DFT results

[GW (G₀W₀@PBEsol)] YScInN3 (I4mm), -3% biaxial strain in the (100) plane: theoretical minimum vertical band gap = 1.291 eV
[DFT-LDA] MnO4TiZn (Imma), -1.5% uniaxial strain along [001]: theoretical bandgap energy = 0.00 eV
[DFT (PBEsol)] K4CuAs2 (R-3m): density = 2.533 g/cc, average nearest-neighbor distance = 2.892 Å, lattice constant a = 5.584 Å, unit-cell parameter c = 26.94 Å, Cu-site bond length averaged over the 2 nearest neighbours = 2.245 Å
[DFT (PBE)] Ni2Si2Y (I4/mmm): electronic density of states near the Fermi level (within about 0.2 eV) = 0.634 states/eV per atom, isotropic shear modulus μ (Hill approximation) = 72.09 GPa, Hill-averaged Young's modulus = 183.8 GPa, stiffness matrix element C11 = 235.3 GPa, stiffness matrix element C12 = 62.97 GPa, stiffness matrix element C13 = 102.3 GPa
[PET-MAD-S 1.6 (machine-learned potential)] InGa2AlSe6 (R3): cell volume per atom = 22.3 Å^3/atom
[PBE+D3(BJ)] AlAsGa3P3 (Cm): theoretical minimum vertical band gap = 1.348 eV
[WC] Li2NbO6Sb (R-3), +1.5% uniaxial strain along [0001]: theoretical bandgap energy = 2.78 eV
[PBE+D3(BJ)] O2SnZn (Pm), at 4 GPa: cell volume per atom = 13.9 Å^3/atom
[GFN1-xTB (tight binding)] AlB3N4 (Imm2), at 3 GPa (remark: doubtful): harmonic average of the effective mass of holes over crystal directions = 1.312 m0
[hybrid DFT (HSE06)] Ge2SnTe3 (Immm): theoretical bandgap energy = 0.18 eV
[DFT (PBE)] C6Cr21Fe2 (Fm-3m): magnetization M = 0.00 μ_B/atom
[DFT (PBEsol)] C2SiW (P3m1), +0.5% biaxial strain in the (0001) plane (remark: doubtful: the average over energy may be far from the value at the Fermi level itself, and can even change the other way): electronic density of states near the Fermi level (within about 0.2 eV) = 0.344 states/eV per atom
[DFT (PBE)] cubic CsCdCl3 (Pm-3m), +3% biaxial strain in the (001) plane: E_strained − E_unstrained = 8.583 meV atom⁻¹, direction-averaged in-plane stress σ_ip (positive for tension) = 1.421 GPa
[MACE-MPA-0 (machine-learned potential)] CoPtSi2 (Pmn21) (remark: without LO-TO splitting): highest phonon wavenumber at q = 0 (without LO–TO splitting) = 422 cm-1
[DFT (r2SCAN)] I3P3Sb4 (Pm), at 3 GPa: electronic density of states near the Fermi level (within about 0.4 eV) = 0.223 states/eV per atom
[DFT (PBEsol)] MoN2W (Cc): electronic density of states near the Fermi level (within about 0.4 eV) = 0.390 states/eV per atom
[MACE-MPA-0 (machine-learned potential)] FeNi2O6P (R3): bulk modulus B_0 = 210 GPa
[DFT (PBE)] FeNi2O6Te (R3), -2% biaxial strain in the (0001) plane (remark: not the ground state): ε_⊥ (normal to the (0001) plane) = 2.079 %
[DFT (PBEsol)] NaO2Pb (P4/mmm): electronic density of states near the Fermi level (within about 0.2 eV) = 0.179 states/eV per atom, mean carrier speed at the Fermi energy = 7.629 10⁵ m/s, isotropic shear modulus μ (Hill approximation) = 56.19 GPa, Hill-averaged Young's modulus = 142.8 GPa, stiffness matrix element C11 = 163.4 GPa, stiffness matrix element C12 = 72.52 GPa
[PW91] CoRuSi2 (P4/mmm), at 9 GPa: cell volume per atom = 11.4 Å^3/atom
[DFT (PBE)] As4Mn4NaSc (C2/m), +2% biaxial strain in the (010) plane, other dimensions held: magnetization M = 0.77 μ_B/atom
[DFT-LDA] AgAl2CuSc4 (P4/mmm), +1% biaxial strain in the (001) plane: ε_⊥ (normal to the (001) plane) = -1.402 %
[SevenNet-l3i5 (machine-learned potential)] Si5Sn7 (P3m1), -1.2% uniaxial strain along [11-20]: E_strained − E_unstrained = 0.590 meV atom⁻¹, uniaxial stress (tension positive) = -0.539 GPa
[DFT (PBE)] L12 FePt3 (Pm-3m) (remark: not the ground state): magnetization M = 1.05 μ_B/atom; vs measured: FePt3 (disordered, Fm-3m): saturation moment per atom 1 μB (disordered by plastic deformation, 24.9 at.% Fe)